When the reaction OH* + AcOH → OAc* + H2O (surface group's replacement) on α-cristobalite SiO2(101) with 4.9 single silanols per nm² (1.63 nm² cell) is calculated with HSE06-D3(BJ)//r²SCAN+rVV10 with a ωB97M-V cluster correction (remark: not checked against measurements), the Ea (from the adsorbed state) is 1.19 eV, the E(TS) − E(separated reactants) is 0.25 eV and the reverse energy barrier from the product state before desorption is 0.76 eV.
When the reaction GeH4(g) → GeH3* + H* (dissociative adsorption; GeH3 goes to the In atom and H to the As atom) at two bonded surface atoms (bare In and bare As) on unpassivated clean InAs(110) surface (cell cross-section 1.57 nm² parallel to the surface) is calculated with HSE06-D3(BJ)//r²SCAN+rVV10 (remark: r2SCAN+rVV10 missed its lab check on barriers), the activation barrier from the adsorbed state is 1.30 eV, the apparent barrier referenced to separated reactants is 0.86 eV, the energy barrier of the reverse step is 1.17 eV and the Ea,overall (largest energy increase from any state to a later one) is 1.30 eV.
When the reaction N-H* + HfBr4 → N-HfBr3* + HBr (first ligand exchange) on β-Si₃N₄(0001), surface coverage 6.0 NH₂ nm⁻² and 6.0 NH nm⁻² (cell cross-section 1.50 nm² parallel to the surface) is calculated with rev-vdW-DF2//r²SCAN+rVV10 (remark: r2SCAN+rVV10 missed its lab check on barriers; a lower path may exist), the activation barrier from the adsorbed state is 0.68 eV.
When the reaction O-BCl2* + H2O → O-BCl(OH)* + HCl (co-reactant's ligand exchange; following O-H* + BCl3 → O-BCl2* + HCl; the grafted B is bonded to two O of the surface) on hydroxylated m-HfO₂(1̄11) slab carrying 2.3 terminal OH and 2.3 bridging OH groups per square nanometre (calculated in a cell of 1.31 square nanometers) is calculated with rev-vdW-DF2//r²SCAN+rVV10 (remark: r2SCAN+rVV10 missed its lab check on barriers; the barrier may be largely the molecule's release from another site; the reference surface relaxed to a lower form), the Ea (from the adsorbed state) is 1.58 eV and the E(TS) − E(separated reactants) is 0.43 eV.
We ran r²SCAN+rVV10 on the etch step (*Si)2SiCl2 + F(g) → (*Si)SiCl2F + *Si• (F• breaking the Si-Si back bond; once the site has reacted with 1 Cl2) on Si(111), with one Cl on each top Si atom (1.15 nm² cell) (remark: this method missed its lab check on barriers; an adsorbed atom starts beneath the surface; includes the strain of a crowded layer; no saddle was found; semilocal DFT tends to lower or remove radicals' barriers; the barrier from the intact adsorbed state is unknown) and found that its activation energy from the initial state is 0.00 eV.
When the reaction Ga(CH3)3(g) + H* → Ga(CH3)2* + CH4(g) (exchange with a surface group; the molecule's C atom bonds to the surface group's H atom, and the rest of the molecule stays on the surface) at a surface N adatom on H-terminated InN(0001)-(2×2) with N adatoms (cell cross-section 1.30 nm² parallel to the surface) is calculated with rev-vdW-DF2//r²SCAN+rVV10 (remark: not checked against measurements), the Ea from an intermediate is 1.70 eV, the apparent barrier referenced to separated reactants is -0.16 eV and the backward barrier from an intermediate is 1.68 eV.
When the reaction H2O(g) + CH3* → OH* + CH4(g) (exchange with a surface group; the molecule's H atom bonds to the surface group's C atom, and the rest of the molecule stays on the surface) at a surface Ga atom on GaN(0001) with H background coverage around the reaction site (0.75 ML H coverage, H on an adjacent Ga, 1.05 nm² surface cell) is calculated with RPBE//r²SCAN+rVV10 (remark: not checked against measurements), the activation barrier from the adsorbed state is 0.88 eV, the apparent barrier referenced to separated reactants is 0.20 eV and the energy barrier of the reverse surface reaction, from adsorbed products is 0.61 eV.
We ran rev-vdW-DF2//r²SCAN+rVV10 on the reaction SiH3* → SiH2* + H* (decomposition of an adsorbed fragment; the group's H moves to a surface Ge atom that is three or more bonds from its site, and its Si atom bonds to a surface Ge atom that is two bonds from its site) at the two atoms of one dimer (Ge-SiH3 and Ge-H) on otherwise clean 2×1-reconstructed Ge(001) under an in-plane strain of −3.0% (cell cross-section 2.41 nm² parallel to the surface) (remark: r2SCAN+rVV10 missed its lab check on barriers; a lower path may exist; a state with two lone dangling bonds may have a lower, spin-polarized form) and found that its E_act is 1.42 eV and its energy barrier of the reverse step is 0.90 eV.
We ran RPBE//r²SCAN+rVV10 on the ligand transfer F* + AlCl(CH3)2 → CH3* + AlFCl(CH3), which hands CH3 to a top Ga atom (originally bonded to 3 F and 2 O) on fluorine-passivated β-Ga₂O₃(010) with 11.6 fluorine atoms per nm² (simulation cell with a 1.37 nm² cross-section parallel to the surface) (remark: r2SCAN+rVV10 missed its lab check on barriers; a higher saddle may lie on the way; the saddle covers only a later part of the step; the saddle may be that of another motion; the surface is metastable, as it has a lower form) and found that its intrinsic activation energy (relative to the adsorbed reactant) is 0.07 eV.
We ran HSE06-D3(BJ)//r²SCAN+rVV10 on the reaction N-AlMe2* + H → N-AlMe(CH2)* + H2 (hydrogen abstraction by a radical; following N-H* + AlMe3 → N-AlMe2* + CH4; the grafted Al is bonded to one N and one NH2 of the surface) on AlN(10-10), with one NH2 on each top Al and one H on each top N (0.93 nm² cell) (remark: not checked against measurements) and found that its Ea (from the adsorbed state) is 0.33 eV.
When the reaction Ta(NMe2)5 → Ta(NMe2)4* + NMe2* (dissociative adsorption) on bare Cu(111) (0.88 nm² cell) is calculated with rev-vdW-DF2//r²SCAN+rVV10 (remark: r2SCAN+rVV10 missed its lab check on barriers; crowded by its periodic images), the activation barrier from the adsorbed state is 1.38 eV, the apparent barrier referenced to separated reactants is 0.36 eV, the energy barrier of the reverse step is 0.71 eV and the Ea,overall (largest energy increase from any state to a later one) is 1.38 eV.
When the reaction CH3* + H* → CH2* + H2(g) (elimination from an adsorbed fragment; the group's H leaves with the other site's H) at the two atoms of one dimer (Si-CH3 and Si-H) on otherwise H-saturated 3C-SiC(001)-2×1 slab (cell cross-section 1.52 nm² parallel to the surface) is calculated with HSE06-D3(BJ)//r²SCAN+rVV10 (remark: not checked against measurements; a spin crossing wasn't calculated), the E_act is 3.75 eV and the energy barrier of the reverse surface reaction, from adsorbed products is 0.20 eV.
When the reaction SnH3* → SnH2* + H* (decomposition of an adsorbed fragment; the group's H moves to a surface Si atom that is three or more bonds from its site, and its Sn atom bonds to a surface Si atom that is two bonds from its site) at the two atoms of one dimer (Si-SnH3 and Si-H) on otherwise uncovered Si₀.₅Ge₀.₅(001)-2×1, commensurate with the silicon lattice at −2.0% strain (cell cross-section 2.36 nm² parallel to the surface) is calculated with HSE06-D3(BJ)//r²SCAN+rVV10 (remark: r2SCAN+rVV10 missed its lab check on barriers; a state with two lone dangling bonds may have a lower, spin-polarized form; one random arrangement of the alloy), the E_act is 0.34 eV and the energy barrier of the reverse step is 1.32 eV.
We ran RPBE//r²SCAN+rVV10 on the reaction O-H* + SnCl2 → O-SnCl* + HCl (first ligand exchange) on hydroxylated rutile SnO₂(110) with 4.7 on-top OH and 4.7 bridging OH per square nanometre (cell cross-section 1.29 nm² parallel to the surface) (remark: r2SCAN+rVV10 missed its lab check on barriers; a lower path may exist; other bonds change too; sensitive to the slab's thickness) and found that its activation barrier from the adsorbed state is 0.97 eV and its overall activation energy, largest rise from any state to a later one, with desorption included is 0.97 eV.
We ran ωB97M-V//r²SCAN+rVV10 on the ligand transfer F* + Si(CH3)3(NMe2) → NMe2* + SiF(CH3)3, which hands NMe2 to a top Hf atom (originally bonded to 6 F) on HfF₄ (100) surface (simulation cell with a 1.52 nm² cross-section parallel to the surface) (remark: r2SCAN+rVV10 missed its lab check on barriers; a lower path may exist) and found that its intrinsic activation energy (relative to the adsorbed reactant) is 1.51 eV, its energy of the TS referenced to the separated reactants is -0.39 eV, its transition-state energy relative to the adsorbed products is 0.81 eV and its overall energy barrier, desorption included (largest energy rise from any state to any later state) is 1.57 eV.
We ran rev-vdW-DF2//r²SCAN+rVV10 on the reaction C(CH3)3* → H* + CH2C(CH3)2(g) (β-hydride elimination; the group's β H atom goes to the As atom that bore the alkyl) at two atoms of one trimer (As-C(CH3)3 and bare As) on otherwise clean GaAs(111)B-2×2 (cell cross-section 1.66 nm² parallel to the surface) (remark: not checked against measurements; other bonds change too) and found that its activation energy from the start of the reaction path is 1.22 eV and its energy barrier of the reverse surface reaction, from adsorbed products is 0.45 eV.
When the ligand transfer F* + PCl3 → Cl* + PFCl2, which hands Cl to a top Li atom (originally bonded to 5 F) on LiF (100) surface (simulation cell with a 1.18 nm² cross-section parallel to the surface) is calculated with HSE06-D3(BJ)//r²SCAN+rVV10 (remark: r2SCAN+rVV10 missed its lab check on barriers; the products lie above the transition state; the saddle covers only part of the step), the intrinsic activation energy (relative to the adsorbed reactant) is 1.53 eV and the energy of the TS referenced to the separated reactants is 0.89 eV.
When the reaction C2H5* + H* → C2H6(g) (recombinative desorption) at two top atoms that face each other across a trough (In-C2H5 and P-H) on otherwise clean InP(110) (1.47 nm² cell) is calculated with r²SCAN+rVV10 (remark: this method missed its lab check on barriers), the E_act is 0.98 eV and the energy barrier of the reverse surface reaction, from adsorbed products is 1.76 eV.
When the etch step (*C)2(*CH)CH + H2O(g) → (*C)2CH(OH) + *CH2 (H2O breaking the C-C dimer bond) on diamond(100)-(2×1), with one H on each dimer atom (computational cell spanning 1.01 nm² in the surface plane) is calculated with rev-vdW-DF2//r²SCAN+rVV10 (remark: r2SCAN+rVV10 missed its lab check on barriers; the saddle may be that of another motion), the energy barrier from the adsorbed reactants to the transition state is 3.32 eV, the ΔE‡ measured from the separated reactants is 3.20 eV, the Ea (reverse) is 1.51 eV and the overall activation barrier ΔE‡ (largest uphill difference between any state and a subsequent one) is 3.32 eV.
We ran rev-vdW-DF2//r²SCAN+rVV10 on the reaction ZnEt* → Zn* + Et* (further dissociation; following ZnEt2 → ZnEt* + Et*; the grafted Zn is bonded to one N of the surface) on pristine TiN(100) surface (cell cross-section 1.16 nm² parallel to the surface) (remark: not checked against measurements) and found that its activation energy from the start of the reaction path is 0.03 eV and its energy barrier of the reverse step is 0.20 eV.
We ran rev-vdW-DF2//r²SCAN+rVV10 on the ligand transfer F* + AlCl(CH3)2 → Cl* + AlF(CH3)2, which hands Cl to the added Zr atom (originally bonded to 6 F) on β-ZrF₄(100) carrying one extra ZrF₄ formula unit (simulation cell with a 1.54 nm² cross-section parallel to the surface) (remark: r2SCAN+rVV10 missed its lab check on barriers; a higher saddle may lie on the way; a lower path may exist; the saddle may be that of another motion) and found that its intrinsic activation energy (relative to the adsorbed reactant) is 0.36 eV, its energy of the TS referenced to the separated reactants is -1.00 eV, its transition-state energy relative to the adsorbed products is 0.46 eV and its overall energy barrier, desorption included (largest energy rise from any state to any later state) is 1.59 eV.
We ran r²SCAN+rVV10 on the ligand transfer F* + AlCl2(CH3) → Cl* + AlFCl(CH3), which hands Cl to a top In atom (originally bonded to 6 F) on InF₃ (011̄2) surface (simulation cell with a 1.17 nm² cross-section parallel to the surface) (remark: this method missed its lab check on barriers; no saddle was found; the barrier from the intact adsorbed state is unknown; the path is probably at a poor site) and found that its activation energy from the initial state is 0.00 eV and its overall energy barrier, desorption included (largest energy rise from any state to any later state) is 1.51 eV.
We ran rev-vdW-DF2 on r²SCAN+rVV10 geometries on the reaction Zn-O + H2O → Zn-OH + H-O of one molecule with one Zn-O bond in amorphous phase of ZnSnO₃ (one representative site: d(Zn–O) = 2.06 Å, attacked Zn neighbors 5 O, leaving O neighbors 2 Sn + 2 Zn, ∠Zn–O–X = 104°, 109°, 110° from this bond) (remark: barely checked against measurements; a learned potential made the glass; other bonds change too; probably about 0.2 eV too low, to judge by coupled cluster on molecules; the search is unsure in glasses with a metal; the highest of 2 saddles; the H passes by way of another atom; a higher saddle may lie on the way) and found that its ΔE‡ relative to the molecule's lowest minimum beside the bond is 0.32 eV.
When the etch step *RuF3 + *F → RuF4(g) (the Ru is an adatom, and takes F from the terrace) on RuAl(110) with 4.0 F per nm² on the terrace (simulation cell with a 1.00 nm² cross-section parallel to the surface) is calculated with rev-vdW-DF2//r²SCAN+rVV10 (remark: not checked against measurements; its electronic state is in doubt; r2SCAN+rVV10's magnetism here may be an artefact), the E_act is 1.08 eV and the backward barrier from an intermediate is 0.14 eV.